{"compound": "Hg4S5Se3Zn4", "space_group": "Cm", "system": "+2% [100] uniaxial strain", "method": "Stillinger-Weber (force field)", "atomic volume [Å³ per atom]": 23.7}